Si-I, O_i-Pt_Si pair, charge +1, spin 1/2, about Cs symmetry, nucleus: Si with 4 Si at 2.35 to 2.37 Å, 4.01 Å from the atom with the most spin, mean of 2 alike by r2SCAN on HSE06 geometries (remark: probably depends on the cell's size; the isotropic part lacks core polarization) → isotropic hyperfine constant a(²⁹Si) -15.6 MHz, ²⁹Si anisotropic hyperfine parameter b (with A∥ = a + 2b) -3.88 MHz